Calculated properties

HSE06 on r²SCAN geometries predicts that a Ga atom (bonded to 4 O; 3.26 Å from the defect) at an O vacancy (charge 0; the missing O was bonded to 1 Ga and 2 Zn; nearest metals Ga at 1.4 Å, Zn at 1.5 Å, Zn at 1.8 Å, Ga at 3.3 Å and Ga at 3.4 Å) in amorphous Ga-Zn-O with Ga:Zn = 1:1 (remark: such values missed their lab check; a learned potential made the glass) has a ⁷¹Ga QCC (C_Q) of 23.5 MHz.

DFT (r2SCAN) gives a Ga dangling bond (backed by three N) with added Cl near the interface of SiO2 on the polar faces of GaN (0.6 Å into the GaN from interface 1, the Ga face, (0001), of GaN against SiO2) (remark: one site in one model; the site was built around H, so may be tight; a lower structure may be missing; the passivant doesn't stay bonded at the defect; the defect moves or rebonds away from this site; not checked against measurements) a Cl binding energy at fixed charge state q = 0 (free-atom reference, positive = bound) of 3.91 eV, a Cl binding energy at fixed charge state q = -1 (free-atom reference, positive = bound) of 4.00 eV, a chlorine binding energy referenced to the free atom (Fermi energy at the GaN valence-band maximum, positive if favourable) of 1.68 eV, a binding energy relative to an isolated Cl atom with the Fermi level at midgap of GaN (positive = bound) of 2.86 eV and an energy gain on capture of a neutral Cl atom from vacuum (Fermi level at the GaN conduction-band minimum, positive if exothermic) of 3.91 eV.

PBEsol ΔSCF on r²SCAN+rVV10 geometries predicts that a surface Co atom (bonded to 9 Co, and to N of the adsorbate; 0.3 Å above the adsorbate-free surface's top heavy atom) beside intact adsorbed NMe3 on bare Co(0001) (coverage 1.19 per nm²) (remark: its lab check passed, but had no case like this; its calibration, in a metal, may not carry over; about the mean of a spin-split line) has a Co 2p3/2 binding energy (referenced to the Fermi level, calibrated to one measured line) of 778.20 eV.

hybrid DFT (HSE06) predicts that an O atom occupying a P lattice site neighboring a Si atom occupying an In lattice site in InP (charge +1, spin 1/2, about Cs symmetry, nucleus: Si with 1 O at 1.62 Å and 3 P at 2.30 to 2.37 Å, part of the defect, 4.22 Å from the atom with the most spin) (remark: this charge is never the stable one; the isotropic part lacks core polarization) has an A_iso(²⁹Si) of -14.0 MHz and a ²⁹Si anisotropic hyperfine parameter b (with A∥ = a + 2b) of -2.12 MHz.

DFT (r2SCAN) predicts that a S atom occupying a N lattice site neighboring the B vacancy in BN (F-43m) (lowest-energy configuration for each charge state) (remark: not checked against measurements) has a minimum eigenvalue of the elastic dipole tensor P(q = -2), electron chemical potential at the VBM (positive for a defect that expands the host) of 11.3 eV, an intermediate principal value of the force dipole tensor (elastic dipole, positive for dilation of the crystal) in the -2 charge state, E_F at the valence band top of 27.8 eV and a P_max(q = -2, E_F = E_VBM), largest eigenvalue of the elastic dipole tensor (positive = expansion) of 27.8 eV.

hybrid DFT (HSE06) predicts that a Ba atom occupying a Hf lattice site neighboring a F atom occupying an O lattice site in m-HfO2 (charge 0, spin 1/2, on the O site with 3 Hf at a mean 2.08 Å, about C1 symmetry, nucleus: O with 1 O at 2.04 Å and 4 Hf at 2.13 to 2.76 Å, with the most spin) (remark: this charge is never the stable one) has an oxygen-17 hyperfine interaction tensor eigenvalue closest to zero of 1.58 MHz, a ¹⁷O HFC principal value A_ii (second largest in magnitude) of 3.21 MHz, a ¹⁷O A-tensor eigenvalue of largest magnitude of -257 MHz and an A_iso^core(¹⁷O) of 74.4 MHz.

LAK on r²SCAN geometries predicts that an O atom (bonded to 3 In and 1 Zn; 3.71 Å from the defect) at interstitial H (charge -1; as a hydroxyl; nearest metals In at 2.6 Å, Ga at 2.6 Å, In at 2.6 Å, In at 2.6 Å and Ga at 2.9 Å) in amorphous phase of In-Ga-Zn-O with 3:2:1 cation stoichiometry (remark: such values missed their lab check; a learned potential made the glass; it may ionize in a larger cell; metals trap two of the electrons, and in HSE06 such forms are almost never as stable as charge +1) has a ¹⁷O quadrupolar coupling constant C_Q of -1.11 MHz.

LAK on r²SCAN geometries predicts that a Ga atom (bonded to 5 O; to 4 O without the defect; 3.89 Å from the defect) at an O vacancy (charge +2; the missing O was bonded to 3 Ga; nearest metals Ga at 2.4 Å, Ga at 2.7 Å, Ga at 2.8 Å, Ga at 3.0 Å and Ga at 3.0 Å) in Ga2O3 in the amorphous state (remark: such values missed their lab check; a learned potential made the glass) has a ⁷¹Ga QCC (C_Q) of 14.7 MHz.

RPBE + harmonic transition-state theory on rescaled r²SCAN geometries and vibrations predicts that interstitial Cl diffusion in Pd2Si (P-62m) (kick-out of Pd by Cl, fastest direction, nearly isotropic) (remark: not checked against measurements; the whole cell distorts at a saddle, so it may depend much on the cell's size; the small cell strains the saddle, raising its energy; the barrier within one plane is at rougher settings; one hop wasn't confirmed by a DFT saddle, so a barrier may be higher; a lower path may have been missed) has a common logarithm of the diffusion constant in m² s⁻¹ at 100 °C of -32.0, a common logarithm of the diffusion constant in m² s⁻¹ at 400 °C of -20.6, a common logarithm of the diffusion constant in m² s⁻¹ at 800 °C of -15.1, an Arrhenius activation energy E_a of diffusion at 400 °C of 1.98 eV and a log10 of the diffusion pre-exponential factor D_0 (m²/s) at 400 °C of -5.8.

r²SCAN+rVV10//rev-vdW-DF2 predicts that the reaction Ru(Me-amd)2(CO)2* → Ru(Me-amd)(CO)2* + Me-amd* on Al-terminated RuAl(100) precovered with 1.9 Me-amd per nm² (1.61 nm² cell, Me-amd: N,N'-dimethylacetamidinate) (remark: the same calculation in rev-vdW-DF2 missed its lab check on clean surfaces' barriers; the clean surface was searched harder than the layer; DFT didn't follow the whole path; the clean surface's value is doubtful) has a transition-state destabilisation relative to the clean surface, both energies referenced to the gas (positive = less stable) of -0.08 eV.

r²SCAN+rVV10 gives the reaction Si-O + H2S → Si-SH + H-O of one molecule with one Si-O bond in amorphous HfSiO4 (at one 1.63 Å bond picked for a low transition state, with the attacked Si bonded to 4 O, and the leaving O to 1 Si and 1 Hf at an angle of 121° to the bond, with the molecule beside it, before it reacts) (remark: a learned potential made the glass; other bonds change too) a Si–O distance for the scissile bond (attacked to departing atom) of 1.63 Å, a d(Si–S) between the attacked atom and the S from the molecule of 3.58 Å, a distance of the transferred hydrogen atom from the molecule's sulfur atom of 1.35 Å and a leaving O–transferred H separation of 2.62 Å.

r²SCAN+rVV10 predicts that planar-constrained hexagonal h-GaN with 16.7% of the cations replaced by Zn and 16.7% by Ti (in-plane lattice fixed to that of wurtzite (0001) at +2% biaxial strain, one Ga32Zn8Ti8N48 special quasirandom structure) has a cell volume per cation of 22.05 Å³, an axial ratio c/a of 1.452 and a mean in-plane stress (tensile positive) of -9.3 GPa.

a mean-field microkinetic model on optB88-vdW//rev-vdW-DF2 (worse than guessing on published processes) predicts that thermal atomic layer deposition of Pt on Pt(111) using Pt(CH3)2(cod) followed by O2 and then CH3OH (doses: 10 Pa for 2 s then 100 Pa for 10 s then 100 Pa for 10 s, with 5 s purges, cod: 1,5-cyclooctadiene) (remark: this model missed its lab check; depends on steps whose barriers are unknown; the precursor already loosens a ligand as it lands; the model has no sink for the precursor's carbon, so any that stays limits growth) has a low-temperature edge of the ALD window for temperatures scanned from 50 to 400 °C of 250 °C.

r²SCAN with semicore states predicts that an O atom (bonded to 1 In and 3 Zn at 1.91 to 2.40 Å) in amorphous In-Zn-O with In:Zn = 1:2 (defect-free quenched configuration #3) (remark: such values missed their lab check; a learned potential made the glass) has a ¹⁷O quadrupolar coupling constant C_Q of 3.08 MHz.

r²SCAN+rVV10 predicts that a surface O atom (bonded to Si, and to Zn of the adsorbate; 0.4 Å below the adsorbate-free surface's top heavy atom) beside the adsorbed product of the step O-ZnCl* + H → O-Zn* + HCl (earlier: ZnCl2 binds at O-H and loses Cl as HCl) on (101) surface of α-cristobalite SiO2 with a single-silanol density of 4.9 nm⁻² (coverage = 0.61/nm2) (remark: the product may have lower forms) has a r(O-Si) of 1.59 Å and an O–Zn bond length to the adsorbate of 1.85 Å.

binary-encounter-Bethe (BEB) theory on G0W0 levels//ωB97X-D3(BJ) predicts that gaseous Ge(vinyl)2 (name: divinylgermanium) (remark: not checked against measurements) has a ⟨σ_ion v⟩ for Maxwellian electrons at kT_e = 2 eV of 7.2e-16 m³/s, a ⟨σ_ion v⟩ for Maxwellian electrons at kT_e = 3 eV of 4.8e-15 m³/s, a ⟨σ_ion v⟩ for Maxwellian electrons at kT_e = 5 eV of 2.6e-14 m³/s and a ⟨σ_ion v⟩ for Maxwellian electrons at kT_e = 10 eV of 1.2e-13 m³/s.

HSE06+D3(BJ)//r²SCAN+rVV10 predicts that a 6-atom Mo cluster on bare monoclinic WO3(001) (unreacted with the surface) (remark: the same calculation in r2SCAN+rVV10 missed its lab check; may include a change of the surface itself; an atom lies within the surface; the flat form isn't level) has an energy change on going from the flat-lying to the heaped or upright form of -1.39 eV.

RPBE on rescaled rev-vdW-DF2 geometries predicts that Zn in place of one Ru atom 2.3 Å below the Ru(10-11) surface (remark: the same calculation in rev-vdW-DF2 missed its lab check on pure metals) has a formation energy of substitutional Zn on the Ru site (referenced to the elemental solids) of 0.68 eV and an energy of the impurity at this site relative to the same kind of site 4.4 Å deep (negative means more stable here) of 0.22 eV.

r²SCAN ΔSCF on r²SCAN+rVV10 geometries gives a C atom (in C12H29N3Ta; bonded to 3 H and C; one of 7 alike) of the adsorbed product of the step O-H* + Ta(NtBu)(NEt2)3 → O-Ta(NtBu)(NEt2)2* + HNEt2 on amorphous InGaZnO4 bearing 6.9 OH groups per square nanometer (coverage = 0.86/nm2) (remark: not checked against measurements; one small patch, and a learned potential made the glass; the surface is metastable, as it has a lower form; the product may have lower forms) a core-level C 1s binding-energy shift (relative to C bonded to 3 H and C in gaseous Ta(NtBu)(NEt2)3, C-C 1.53 Å) of -0.40 eV, an initial-state part of the C 1s shift (relative to C bonded to 3 H and C in gaseous Ta(NtBu)(NEt2)3, C-C 1.53 Å) of 0.27 eV and a final-state (screening) part of the C 1s shift (relative to C bonded to 3 H and C in gaseous Ta(NtBu)(NEt2)3, C-C 1.53 Å) of -0.67 eV.

DFT (r2SCAN) predicts that a Ga atom (bonded to 4 O and 1 H; to 4 O without the defect; 1.99 Å from the defect) at an O vacancy holding one H (charge +1; as H on metal; the missing O was bonded to 2 Ga and 1 Zn; nearest metals Ga at 1.6 Å, Zn at 2.4 Å, Ga at 2.4 Å, Ga at 3.1 Å and Ga at 3.1 Å) in amorphous Ga-Zn-O with Ga:Zn = 2:1 (remark: not checked against measurements; a learned potential made the glass; without the cell's charged background, about 0.2 eV higher per unit of positive charge; with the core hole its sign may differ) has an initial-state Ga 1s core-level binding energy shift relative to the Ga average in the defect-free film of 0.10 eV and a Ga 1s binding energy shift without final-state effects, relative to the same atom in the absence of the defect of 0.42 eV.

transition-state theory with Eckart tunneling on r²SCAN-D4//ωB97X-D3(BJ) predicts that the gas-phase protolysis In(CH3)3 + PH3 → In(CH3)2(PH2) + CH4 (remark: the same calculation in ωB97M-V missed its lab check on rates) has a log10(k_∞/cm³ molecule⁻¹ s⁻¹) at 100 °C of -25.5, a log10(k_∞/cm³ molecule⁻¹ s⁻¹) at 200 °C of -23.1, a log10(k_∞/cm³ molecule⁻¹ s⁻¹) at 300 °C of -21.4 and a log10(k_∞/cm³ molecule⁻¹ s⁻¹) at 400 °C of -20.2.

r²SCAN ΔSCF predicts that an Al atom (bonded to 6 O at 1.83 to 2.06 Å; 5.4 Å into the amorphous Al2O3 from the electrode's outer plane) in a stack of TaN(001)–amorphous Al2O3–TaN(001) junction (remark: atoms' shifts narrowly missed their lab check; one small model of the interface; the stack has a lower, rebuilt form; the shift's zero is unsure by a few tenths of an eV; the frozen core made Al's shifts 12% off in test molecules) has an Al 2p XPS chemical shift referenced to the average binding energy of amorphous Al2O3 sites 3 to 5.5 Å from the metal of 0.53 eV.

DFT (r2SCAN) gives polar orthorhombic (Pca21) ZrO2 with Tb on 18.8% of the cation sites and compensating vacancies on 4.69% of the O sites (stress-free, one quasi-random Zr26Tb6O61 cell) (remark: the polar phase is strongly distorted; a more distorted form of the stress-free polar phase is lower) an average low-frequency dielectric constant at constant strain of 28.5, an ε_11^S (static, a = long axis) of 23.7, a κ along b (static, fixed strain) of 27.4 and a static k value along the polar c axis at fixed strain of 34.4.

G0W0@ωB97X-D3(BJ)//ωB97X-D3(BJ) predicts that gaseous GaOF (name: fluorooxogallium) (remark: not checked against measurements) has a binding energy of occupied level 2, counted from the highest, with levels of like energy grouped of 12.8 eV, a binding energy of occupied level 3, counted from the highest, with levels of like energy grouped of 16.1 eV, a binding energy of occupied level 4, counted from the highest, with levels of like energy grouped of 17.6 eV, a binding energy of occupied level 5, counted from the highest, with levels of like energy grouped of 26.2 eV, a binding energy of occupied level 6, counted from the highest, with levels of like energy grouped of 28.8 eV and a binding energy of occupied level 7, counted from the highest, with levels of like energy grouped of 29.5 eV.